{"formula": "Cu3As", "sg": "Pm-3m", "case": "(111)-oriented surface, slab: large", "xc": "the study of adsorption in HSE06+D4 (starting from r²SCAN's structures)", "adsorption energy of S by HSE06+D4 [eV]": -0.98}